When a Ga atom (bonded to 4 O at 1.84 to 1.89 Å) in amorphous multicomponent oxide with In, Ga and Zn cations in a mole ratio of 1:2:1 (undefected host, quenched structure no. 3) is calculated with HSE06 on r2SCAN geometries (remark: such values missed their lab check; a learned potential made the glass), the nuclear quadrupole coupling constant C_Q of ⁷¹Ga is -9.8 MHz.

We ran r2SCAN on a Ga atom (bonded to 4 O; 3.24 Å from the defect) at interstitial H (charge -1; as a hydroxyl; nearest metals In at 2.6 Å, Zn at 2.6 Å, Ga at 3.0 Å, Ga at 3.0 Å and Ga at 3.1 Å) in amorphous InGaZnO4 of low density (5.24 g/cm³) (remark: such values missed their lab check; a learned potential made the glass; metals trap two of the electrons, and in HSE06 such forms are almost never as stable as charge +1) and found that its nuclear quadrupole coupling constant C_Q of ⁷¹Ga is -21.3 MHz and its quadrupolar asymmetry is 0.83.

We ran HSE06 on r2SCAN geometries on a Ga atom (bonded to 4 O at 1.82 to 1.91 Å) in amorphous-phase Ga₂O₃ (undefected host, quenched structure no. 1) (remark: such values missed their lab check; a learned potential made the glass) and found that its nuclear quadrupole coupling constant C_Q of ⁷¹Ga is 14.7 MHz.

We ran r2SCAN with semicore states on a Ga atom (bonded to 4 O at 1.82 to 1.86 Å) in amorphous multicomponent oxide with In, Ga and Zn cations in a mole ratio of 1:3:2 (undefected host, quenched structure no. 1) (remark: such values missed their lab check; a learned potential made the glass) and found that its nuclear quadrupole coupling constant C_Q of ⁷¹Ga is 12.3 MHz.

We ran HSE06 on r2SCAN geometries on a Ga atom (bonded to 4 O at 1.84 to 1.90 Å) in amorphous multicomponent oxide with In, Ga and Zn cations in a mole ratio of 2:2:1 (undefected host, quenched structure no. 3) (remark: such values missed their lab check; a learned potential made the glass; the sign means little, as η is near 1) and found that its nuclear quadrupole coupling constant C_Q of ⁷¹Ga is 13.4 MHz.

When a Ga atom (bonded to 5 O at 1.87 to 1.95 Å) in In-Ga-O in the amorphous phase (In:Ga at. ratio 1:5) (undefected host, quenched structure no. 2) is calculated with r2SCAN with semicore states (remark: such values missed their lab check; a learned potential made the glass), the nuclear quadrupole coupling constant C_Q of ⁷¹Ga is 8.2 MHz.